{"compound": "MgO", "space_group": "Fm-3m", "system": "Au on Mg's site, charge +2, spin 1/2, about D4h symmetry, nucleus: Au with 6 O at 2.02 to 2.21 Å, part of the defect and with the most spin", "method": "DD-PBE0 on HSE06 geometries", "remark": "transition-metal guests' couplings missed their lab check; the orbital term is left out, and may be large", "¹⁹⁷Au Fermi contact term a_iso [MHz]": -85.1, "¹⁹⁷Au anisotropic hyperfine coupling b (A∥ = a + 2b) [MHz]": 17.5}
{"compound": "rutile germania", "space_group": "P4_2/mnm, no. 136", "system": "Au dopant on a Ge site (Au_Ge), charge -1, spin 1, about D2h symmetry, nucleus: Au with 6 O at 2.07 to 2.08 Å, part of the defect and with the most spin", "method": "hybrid DFT (HSE06)", "remark": "transition-metal guests' couplings missed their lab check; the orbital term is left out, and may be large", "¹⁹⁷Au Fermi contact term a_iso [MHz]": -142, "¹⁹⁷Au anisotropic hyperfine coupling b (A∥ = a + 2b) [MHz]": -2.34}
{"compound": "antiferrodistortive STO", "system": "Au dopant on a Ti site (Au_Ti), charge 0, spin 1/2, about C1 symmetry, nucleus: Au with 6 O at 1.98 to 2.15 Å, part of the defect and with the most spin", "method": "PBEsol on HSE06 geometries", "remark": "transition-metal guests' couplings missed their lab check; this charge is never the stable one; some of the distortion may be the host's own; the orbital term is left out, and may be large", "¹⁹⁷Au Fermi contact term a_iso [MHz]": -22.3, "¹⁹⁷Au anisotropic hyperfine coupling b (A∥ = a + 2b) [MHz]": 18.1}
{"compound": "diamond cubic Si", "space_group": "Fd-3m", "system": "Au on Si's site next to In on Si's site, charge -1, spin 1/2, about Cs symmetry, nucleus: Au with 3 Si at 2.35 to 2.39 Å and 1 In at 2.74 Å, part of the defect, 2.38 Å from the atom with the most spin", "method": "PBEsol on HSE06 geometries", "remark": "transition-metal guests' couplings missed their lab check; the orbital term is left out, and may be large", "¹⁹⁷Au Fermi contact term a_iso [MHz]": -12.5, "¹⁹⁷Au anisotropic hyperfine coupling b (A∥ = a + 2b) [MHz]": 14.7}
{"compound": "diamond (carbon)", "system": "substitutional Au dopant (Au_C), charge -2, spin 1/2, about Cs symmetry, nucleus: Au with 7 C at 1.91 to 2.53 Å, part of the defect, 1.92 Å from the atom with the most spin", "method": "r²SCAN on HSE06 geometries", "remark": "transition-metal guests' couplings missed their lab check; the orbital term is left out, and may be large", "¹⁹⁷Au Fermi contact term a_iso [MHz]": -49.8, "¹⁹⁷Au anisotropic hyperfine coupling b (A∥ = a + 2b) [MHz]": 36.3}